## Mn2AlSi [No. 123]
HISS results
density of states within about 0.2 eV of the Fermi level: 0.361 states/eV per atom
spin polarisation near the Fermi level: -49.65 %
largest spin moment on one atom: 3.266 μB

## Al6AsN5 [No. 157]
SG4 results
mean electron mass: 0.26 electron masses

## Ga5Al2P7 [No. 160], P_{Ga} (q = 0) defect (site 4 of 5), 42 atoms per supercell, pure elements as reference
r2SCAN+D4 results
defect formation energy: 3.2 eV

## Lu4Hf3O12 [No. 2]
SevenNet-l3i5 (machine-learned potential) results
volume: 13 Å³ per atom